formula; space group; system; functional; remark; result; experiment
In₇AlP₃Sb₅; P3m1; -; HSEsol; -; calculated VBM–CBM gap 0.00 eV; -
diamond cubic Si; Fd3̄m; at 3 GPa; HSE; -; calculated VBM–CBM gap 1.16 eV; Si (diamond, Fd-3m) at ambient pressure: band gap 1.14 eV (298 K)
Co₂CuAl intermetallic; P3m1; -; EAM (force field); -; "GH 36.55 GPa; modulus of elasticity (Hill average) 96.52 GPa; elastic tensor component C11 134.1 GPa; elastic tensor component C12 74.63 GPa; elastic tensor component C13 50.55 GPa; elastic tensor component C33 188.9 GPa"; -
β-GaSe; P6₃/mmc; +1% biaxial strain in the (0001) plane; HSE06@PBE; -; calculated VBM–CBM gap 1.33 eV; unstrained GaSe (hexagonal, P63/mmc): band gap 2.09 eV
ordered W₀.₅Mo₀.₅O₃; Cmm2; +3% uniaxial strain along [001]; GGA-PBE; -; mean atomic volume 14.6 Å^3/atom; -
SnSi3O8; C2/m; -; GGA-PBEsol; -; mean atomic volume 8.8 Å^3/atom; -
SnGe₄Si; P3m1; -2.25% biaxial strain in the (11-20) plane; GFN1-xTB (tight binding); without LO-TO splitting; maximum zone-center phonon frequency (no LO-TO splitting) 364 cm-1; -
SrCaZrTiO₆; P4/n; -2.4% uniaxial strain along [110]; GGA-PBE; -; mean atomic volume 12.6 Å^3/atom; -
Si₂CrMo₂N₅; R3m; -; GGA-PBE; not the ground state; "density of states within about 0.2 eV of the Fermi energy 0.516 states/eV per atom; largest local magnetic moment (spin contribution) 0.000 μB"; -
LiCd intermetallic; Pm3̄m; -; RPBE; -; density of states within about 0.2 eV of the Fermi energy 0.304 states/eV per atom; -
MoPdGe; P4/nmm; -; GGA-PBEsol; -; density of states within about 0.2 eV of the Fermi energy 0.605 states/eV per atom; -
ordered CdS₀.₆Se₀.₄; R3m; +3% biaxial strain in the (0001) plane; GGA-PBEsol; -; calculated VBM–CBM gap 0.61 eV; -